Si2CGe (Cm), -1.5% biaxial strain in the (001) plane, other dimensions held by rVV10 => near-Fermi-level density of states (DOS, window half-width ≈ 0.2 eV) 0.337 states/eV per atom, mean in-plane stress σ∥ (positive = tensile) -2.279 GPa
SnInAg2 (P-6m2, No. 187), +1.5% uniaxial strain parallel to [0001] by PBEsol => near-Fermi-level density of states (DOS, window half-width ≈ 0.2 eV) 0.397 states/eV per atom
InAg (P-6m2, No. 187), +2% uniaxial strain parallel to [11-20] by PBEsol => near-Fermi-level density of states (DOS, window half-width ≈ 0.2 eV) 0.294 states/eV per atom, total energy per atom referenced to zero strain 1.273 meV per atom, uniaxial stress (+ tensile, − compressive) 0.903 GPa
ordered Hf0.5Zr0.5N (P-6m2, No. 187), +2.25% biaxial strain parallel to (10-10) by LDA => near-Fermi-level density of states (DOS, window half-width ≈ 0.2 eV) 0.283 states/eV per atom
In (P63/mmc, No. 194) by PBE+D3 => near-Fermi-level density of states (DOS, window half-width ≈ 0.2 eV) 0.486 states/eV per atom, average vF 11.18 10⁵ m/s
ZrNb4C2N3 (R-3m) by r²SCAN => near-Fermi-level density of states (DOS, window half-width ≈ 0.2 eV) 0.401 states/eV per atom
Pt3Co3Fe2 (P-4m2, No. 115) by RPBE => near-Fermi-level density of states (DOS, window half-width ≈ 0.2 eV) 0.785 states/eV per atom, spin polarization around the Fermi energy -56.34 %, maximum local spin moment 3.007 Bohr magnetons
Ga2Co3Fe3C (P4mm, No. 99), +0.5% biaxial strain parallel to (001) by PBE => near-Fermi-level density of states (DOS, window half-width ≈ 0.2 eV) 0.663 states/eV per atom, spin polarization around the Fermi energy -55.25 %, maximum local spin moment 2.468 Bohr magnetons
FePtNi2 (C2/m) by PBEsol => near-Fermi-level density of states (DOS, window half-width ≈ 0.2 eV) 1.298 states/eV per atom, average vF 2.386 10⁵ m/s, spin polarization around the Fermi energy -71.54 %, maximum local spin moment 2.836 Bohr magnetons
C54 TiSi2 by LDA => near-Fermi-level density of states (DOS, window half-width ≈ 0.2 eV) 0.361 states/eV per atom
Mn2ScLuO6 (P-3m1, No. 164) by PBE => near-Fermi-level density of states (DOS, window half-width ≈ 0.2 eV) 0.119 states/eV per atom, spin polarization around the Fermi energy 37.99 %, maximum local spin moment 3.880 Bohr magnetons
GaCuO2 (P3m1, No. 156), P = 6 GPa by PBE+D3 (remark: doubtful: the average over energy may be far from the value at the Fermi level itself, and can even change the other way) => near-Fermi-level density of states (DOS, window half-width ≈ 0.2 eV) 0.378 states/eV per atom
Cu7In3 (C2), +2% uniaxial strain along [010] by PW91 => near-Fermi-level density of states (DOS, window half-width ≈ 0.2 eV) 0.273 states/eV per atom
PdPtSi2 (Pmn21), +3% biaxial strain in the (001) plane, other dimensions held by rSCAN => near-Fermi-level density of states (DOS, window half-width ≈ 0.2 eV) 0.254 states/eV per atom
GeSi3C3Sn (P3m1, No. 156), +3% biaxial strain parallel to (0001) by PBEsol => near-Fermi-level density of states (DOS, window half-width ≈ 0.2 eV) 0.115 states/eV per atom, mean in-plane stress σ∥ (positive = tensile) 7.428 GPa
GaCuBTe4 (I-4, No. 82) by PBEsol => near-Fermi-level density of states (DOS, window half-width ≈ 0.2 eV) 0.389 states/eV per atom